## NbW3Ti2C3 [P3m1]
r2SCAN results
mean density of states in a window of roughly ±0.2 eV centred on EF: 0.419 states/eV per atom

## TaNi5 [Cmmm]
PBEsol results
mean density of states in a window of roughly ±0.2 eV centred on EF: 0.806 states/eV per atom
Voigt–Reuss–Hill shear modulus: 101.5 GPa
Young's modulus E in the Hill approximation: 266.5 GPa
Hill-averaged Poisson ratio: 0.313
isotropic aggregate VP: 5.687 km/s
aggregate shear-wave velocity VS: 2.968 km/s

## ScZrSnN [P-6m2]
BEEF-vdW results
mean density of states in a window of roughly ±0.2 eV centred on EF: 0.374 states/eV per atom

## Fe4HfSi3 [P4/mmm], -2% biaxial strain in the (001) plane
PBEsol results
remark: doubtful: the average over energy may be far from the value at the Fermi level itself, and can even change the other way
mean density of states in a window of roughly ±0.2 eV centred on EF: 0.345 states/eV per atom

## RuPt7 [Fm-3m]
LDA (VWN) results
mean density of states in a window of roughly ±0.2 eV centred on EF: 1.647 states/eV per atom

## Mn4Pd4Ge [I4/mmm], on the lattice of Ag4Pd4Ge
PBEsol results
mean density of states in a window of roughly ±0.2 eV centred on EF: 0.688 states/eV per atom
spin polarization near EF: -40.55 %
maximum local spin moment: 3.861 μB

## ZrAgGa2 [P4/mmm], at 1.5 GPa
r2SCAN+SOC results
mean density of states in a window of roughly ±0.2 eV centred on EF: 0.328 states/eV per atom
average electron speed at the Fermi level: 6.809 10⁵ m/s

## MgY2Co2 [Immm], at 1.5 GPa
rVV10+U results
mean density of states in a window of roughly ±0.2 eV centred on EF: 0.608 states/eV per atom

## Lu4Au3Li [P4/mmm]
PBEsol+SOC results
mean density of states in a window of roughly ±0.2 eV centred on EF: 0.512 states/eV per atom

## Zn3C [R-3m]
PBEsol results
mean density of states in a window of roughly ±0.2 eV centred on EF: 0.325 states/eV per atom
average electron speed at the Fermi level: 8.246 10⁵ m/s
directionally averaged bare plasma frequency: 7.250 eV
bare in-plane plasma frequency ωp,ab: 7.682 eV
free-carrier plasma energy in the c direction: 6.296 eV
directionally averaged resistivity–mean free path product: 8.991 10⁻¹⁶ Ω m²

## Zr2PdBi3 [P-4m2]
MS-PBEl results
mean density of states in a window of roughly ±0.2 eV centred on EF: 0.601 states/eV per atom

## SnGeIn2S5 [R3m]
LDA results
mean density of states in a window of roughly ±0.2 eV centred on EF: 0.215 states/eV per atom

## CaAuAlSi2 [I-4m2]
AM05 results
mean density of states in a window of roughly ±0.2 eV centred on EF: 0.251 states/eV per atom

## Sn6PbSi3 [R3m], on the lattice of Sn6GeSi3
PBEsol results
mean density of states in a window of roughly ±0.2 eV centred on EF: 0.193 states/eV per atom

## BaLaPt2Bi2 [P-3m1]
r2SCAN results
mean density of states in a window of roughly ±0.2 eV centred on EF: 0.380 states/eV per atom

## HfNi2Si2 [I4/mmm]
r2SCAN results
mean density of states in a window of roughly ±0.2 eV centred on EF: 0.487 states/eV per atom
Voigt–Reuss–Hill shear modulus: 85.85 GPa
Young's modulus E in the Hill approximation: 224.0 GPa
C11: 275.3 GPa
C12: 126.6 GPa
C13: 156.6 GPa

## Hf2AlC MAX phase, on the lattice of Hf2GaC
r2SCAN results
mean density of states in a window of roughly ±0.2 eV centred on EF: 0.283 states/eV per atom

## HfSiCSn [P3m1], on the lattice of GeSiCSn
HSE06 results
mean density of states in a window of roughly ±0.2 eV centred on EF: 0.122 states/eV per atom

## Al3BP3Sb [P3m1], at 6 GPa
LDA results
mean density of states in a window of roughly ±0.2 eV centred on EF: 0.167 states/eV per atom

## IrO2 [P42/mnm], +1% uniaxial strain along [100]
HISS results
mean density of states in a window of roughly ±0.2 eV centred on EF: 0.359 states/eV per atom
strain energy: 0.444 meV atom⁻¹
uniaxial normal stress (compression negative): 1.425 GPa

## Ba2MgIn3 [Cm], +0.75% biaxial strain in the (001) plane
r2SCAN results
mean density of states in a window of roughly ±0.2 eV centred on EF: 0.488 states/eV per atom
strain energy: 0.845 meV atom⁻¹
mean biaxial stress (tension positive): 0.516 GPa

## ZrCoNiSi2 [I-4m2], +2% uniaxial strain along [001]
HSE06 results
mean density of states in a window of roughly ±0.2 eV centred on EF: 0.242 states/eV per atom
spin polarization near EF: 15.62 %
maximum local spin moment: 1.532 μB
strain energy: 3.572 meV atom⁻¹
uniaxial normal stress (compression negative): 4.232 GPa

## CaLaPt2Zn2 [P-3m1]
PBEsol+SOC results
remark: doubtful
mean density of states in a window of roughly ±0.2 eV centred on EF: 0.518 states/eV per atom

## Mg2Cu3Sb [P-3m1]
r2SCAN+SOC results
mean density of states in a window of roughly ±0.2 eV centred on EF: 0.264 states/eV per atom